Zr2MoB6 [P6/mmm], Hf_Zr, 1/12 substitution / MGGAC / N(E) within ~0.4 eV of EF 0.335 states/eV per atom
MgCu2Zn10 [P-1], Vac_Cu^0, 26-atom simulation cell / HISS / N(E) within ~0.4 eV of EF 0.250 states/eV per atom
BaYMnS4 [P21/m], neutral Y-on-Mn antisite, 28-atom cell / PBEsol / N(E) within ~0.4 eV of EF 0.176 states/eV per atom / near-EF spin polarization 80.18 % / total spin moment ms of the cell 12 μB / highest spin magnetic moment among all atomic sites 3.192 μB
ScHfZr6 [Amm2], Ti_Hf, 1/4 substitution / HISS / N(E) within ~0.4 eV of EF 0.537 states/eV per atom
Ca3Mg2Au3 [P-31m], Ca_Au^0, 48-atom simulation cell / HISS / N(E) within ~0.4 eV of EF 0.432 states/eV per atom
A15 Cr3Rh [Pm-3n], Ru_Rh, 1/8 substitution / HSE06 / N(E) within ~0.4 eV of EF 0.916 states/eV per atom
NiZnAs [F-43m] / BLYP / N(E) within ~0.4 eV of EF 0.412 states/eV per atom
NbMo3S6Se2 [Pm] / HSE06+D3(BJ) / N(E) within ~0.4 eV of EF 0.226 states/eV per atom
ScHf3Al8 [Cm], Cd_Al (site 2 of 4), 1/24 substitution / r2SCAN+SOC / N(E) within ~0.4 eV of EF 0.344 states/eV per atom
Ti6AlAs2 [P31m] / r2SCAN / N(E) within ~0.4 eV of EF 0.539 states/eV per atom
Ni7Ge4 [P-6m2], neutral Ni-on-Ge antisite (10-fold site), 33-atom cell / HSE06 / N(E) within ~0.4 eV of EF 0.376 states/eV per atom
Sc4CuTe [P2_1/m], Se_Te, 1/4 substitution / r2SCAN / N(E) within ~0.4 eV of EF 0.948 states/eV per atom
Zr7C3N4 [Cm], B_C (site 2 of 3), 1/9 substitution / HISS / N(E) within ~0.4 eV of EF 0.179 states/eV per atom
Ti2WGe2 [P4/mbm], Hf substituting for Ti, 1 in 12 / PBEsol / N(E) within ~0.4 eV of EF 0.436 states/eV per atom
FeSi2 [P4/mmm], Na substituting for Fe, 25% Na / PBEsol / N(E) within ~0.4 eV of EF 0.424 states/eV per atom / near-EF spin polarization 16.94 % / total spin moment ms of the cell 1.551 μB / highest spin magnetic moment among all atomic sites 0.710 μB
IrCoCu2Al6 [P3m1], Ni_Cu (next to 8 Al and 3 Co), 12.5% Ni substitution / PBEsol / N(E) within ~0.4 eV of EF 0.312 states/eV per atom
Ba4AgIn [P4/mmm], Pb_Ag, 1/4 substitution / r2SCAN / N(E) within ~0.4 eV of EF 0.886 states/eV per atom
Nb3MoCo8 [P3m1] / HSE06 / N(E) within ~0.4 eV of EF 0.492 states/eV per atom / near-EF spin polarization -5.81 % / highest spin magnetic moment among all atomic sites 2.220 μB
Y5InAl2 [Fmmm], Y_In^0, 32-atom simulation cell / r2SCAN+SOC / N(E) within ~0.4 eV of EF 1.076 states/eV per atom
hcp Ag [P63/mmc], Na substituting for Ag, 1 in 36 / r2SCAN / N(E) within ~0.4 eV of EF 0.262 states/eV per atom
CsCu4S3 [P4/mmm], Vac_Cs^0, 32-atom simulation cell / PBEsol / N(E) within ~0.4 eV of EF 0.550 states/eV per atom
Ca4AuBi3 [P4/mmm] / optB88-vdW / N(E) within ~0.4 eV of EF 0.328 states/eV per atom
Ti2As [Pnma], Ga_As, 1/8 substitution / r2SCAN / N(E) within ~0.4 eV of EF 0.852 states/eV per atom
Ti4Mn3Rh [Pmmm] / r2SCAN (remark: doubtful) / N(E) within ~0.4 eV of EF 0.681 states/eV per atom / near-EF spin polarization -64.32 % / highest spin magnetic moment among all atomic sites 1.559 μB
W3MoCrN5 [P3m1] / rVV10 / N(E) within ~0.4 eV of EF 0.654 states/eV per atom
Ca2ZnGa6 [C2/m], Ga_i^0, 36-atom simulation cell / PBEsol / N(E) within ~0.4 eV of EF 0.325 states/eV per atom
TaPt4Zn3 [P4/mmm], Ga_Zn (site 2 of 2), 8.33% Ga substitution / vdW-DF-cx / N(E) within ~0.4 eV of EF 0.337 states/eV per atom
Au4Cu3Zn [C2/m] / BEEF-vdW / N(E) within ~0.4 eV of EF 0.294 states/eV per atom
LaSnBi2 [P4/mmm], Sn_i^0, 32-atom simulation cell / PBEsol / N(E) within ~0.4 eV of EF 0.526 states/eV per atom
D022 TaAl3 [I4/mmm], Re substituting for Ta, 1 in 9 / LDA / N(E) within ~0.4 eV of EF 0.257 states/eV per atom
Ti5TaC5 [P-1], Ta_Ti^0 (site 2 of 3), 33-atom simulation cell / HSE12s (remark: doubtful: the average over energy may be far from the value at the Fermi level itself, and can even change the other way) / N(E) within ~0.4 eV of EF 0.287 states/eV per atom
BaCaGa2Si2 [P63/mmc], neutral Si vacancy, 36-atom cell / r2SCAN+SOC / N(E) within ~0.4 eV of EF 0.400 states/eV per atom